DFT results

r²SCAN gives Ru2Si on InP(110) an interfacial energy γ of 0.943 J m⁻².